Calculated properties

Rh (fcc) sigma-3 (112)[1-10] symmetric tilt grain boundary containing Pd, 0.71 nm² per solute atom
functional: r2SCAN
remark: this method missed its lab check
minimum segregation energy over all sites, relative to a substitutional site in bulk Rh (negative if bound): -0.19 eV

threefold-coordinated Si atom with one dangling bond and three O neighbours, near the interface between SiO2 and Si(110), 4.3 Å into the amorphous SiO2 from interface 2, total charge 0, reaction: Si-H + HF → Si-F + H2
functional: r2SCAN
remark: one path at one site in one model; not checked against measurements
reverse barrier: 2.59 eV